Computed values

ThNiBN in P4/nmm | r2SCAN | density 10.39 g/cm³ | energy above competing phases -3 meV/atom | cohesive energy 6.50 eV/atom | states at Fermi level 0.47 per eV per atom
magnesium zinc nitride MgZn2N2 in P-3m1 | r2SCAN | density 5.60 g/cm³ | energy above competing phases 30 meV/atom | cohesive energy 3.17 eV/atom